{"formula": "the aqueous cleavage of the Si-N bond of SiF3-N(SiH3)2 (a cluster model of silicon nitride) by OH⁻", "case": "2 further explicit waters, etchant at 1 mol/L, associative path", "xc": "PBE0-D3(BJ)/SMD//B3LYP-D4", "remark": "this method missed its lab check; no saddle was found, so a constrained structure stands in for it; in ωB97M-V/SMD it lies below a neighboring minimum, so is no barrier from that side", "activation free energy ΔG‡ from the isolated reactants to TS1 at 25 °C (H transfer with formation of the Si-O bond) [kJ/mol]": 35.5}
{"formula": "reaction in which the F⁻ anion splits the Si–O bond of Si(OH)3–OGa(OH)2(H2O) (a cluster model of gallium silicate) in water", "case": "3 added explicit waters, c(etchant) = 1 mol/L, along the associative path", "xc": "r²SCAN-D4/SMD//B3LYP-D4", "remark": "this method missed its lab check; includes the metal's uptake of water; the metal may hold too few waters; forms with a further bridge, which can be much lower, were left out", "first transition-state free energy referenced to the reactants at infinite separation (silicon–fluorine bond formation, 25 °C) [kJ/mol]": 38.2, "Gibbs energy of the addition intermediate at 25 °C measured from the isolated reactants [kJ/mol]": -7.7}